Simulation summary

Compound	Symmetry	System	Theory	Magnetic moment [μB/atom]
CaCrCl5	C2/c	spins ferromagnetic	RPBE+U	0.43
titanium diselenide (TiSe2)	No. 225	at 2 GPa	HSEsol	0.04